Computed values

beryllium zinc selenide BeZn₂Se₃ (Immm) / MACE-MPA-0 (machine-learned potential) / mean atomic volume 17.7 Å3/atom
SnZn₂SiO₆ (R3) / rigid-ion Morse (force field) / Hill-averaged shear modulus GH 67.78 GPa / E_Hill 178.1 GPa / elastic modulus C11 325.6 GPa / elastic modulus C12 140.6 GPa / elastic modulus C13 67.84 GPa / elastic modulus C33 255.9 GPa
intermetallic CaGa₂ (Fd3̄m) / LDA / mean density of states in a window of roughly ±0.2 eV centred on EF 0.461 states/eV per atom
tungsten titanium oxide WTi₃O₈ (C2/m), biaxially strained by -1% in the (001) plane / PBEsol (remark: doubtful: the run may have ended in a false, metastable or unconverged electronic or spin state) / spin polarization near the Fermi level 9.96 % / highest spin magnetic moment among all atomic sites 0.132 μB
indium aluminum oxide InAlO₃ (Pm3̄m) / r2SCAN / formation energy per atom -2.08 eV per atom
intermetallic CoPd₃Cu₂Sn₆ (P3̄m1) / PBEsol / calculated Eg 0.00 eV
marcasite-type RuP2 (Pnnm) / PBEsol / Hill-averaged shear modulus GH 147.6 GPa / E_Hill 358.1 GPa / isotropic Poisson ratio (VRH) 0.213 / polycrystalline longitudinal sound velocity 8.005 km s⁻¹ / transverse elastic wave velocity in the polycrystal 4.834 km s⁻¹
Y6ScAlN8 (C2/m), +1% biaxial strain in the (001) plane / PBEsol / mean atomic volume 13.4 Å3/atom